compound, case, method, remark, lowest of the three normal-mode frequencies of argon in a rigid host [cm⁻¹], second-highest of the three vibrational frequencies of Ar in the frozen host [cm⁻¹], vibration frequency of the stiffest of the three argon modes in a static host [cm⁻¹]
added argon atom in amorphous MoN, "in one cell, at the most stable site, with nearby atoms N 2.65, N 2.68, N 2.74, Mo 2.77, Mo 2.84, Mo 2.85, N 2.94, Mo 2.97, N 3.00, Mo 3.23, Mo 3.25, Mo 3.32, Mo 3.33, Mo 3.43, Mo 3.46 Å away", r²SCAN, "a most stable site has a host atom moved to another place, and a lower one may have been missed; a learned potential made the glass", 163, 202, 270